First-principles data

r2SCAN predicts that Rh$_{4}$Zr$_{3}$Te$_{4}$ (P$\bar{4}$3m, cubic) has a magnetic moment of 0.00 μB/atom.